r²SCAN molecular dynamics predicts that the recoil ejection of O from the surface of hydroxylated anatase TiO2(001), with 4.7 terminal OH per nm² (kick along the outward normal to the O atom, which has 2 O-Ti bonds to the surface and lies 1.62 Å below the highest atom, 1.28 nm² cell at 0 K, one trajectory after a recoil of 10.4 eV) has a highest force resisting the escape of O from the surface of 6.21 eV/Å, an outward z-displacement of O at max. force of 0.89 angstrom, a trajectory angle to the surface normal upon detachment of the oxygen of 11 degrees, an in-plane kinetic energy of O on leaving the surface of 0.02 eV, a kinetic energy in the slab upon escape of the oxygen atom of 0.58 eV and a maximum slab-atom displacement d_max as the O clears the surface of 0.44 angstrom.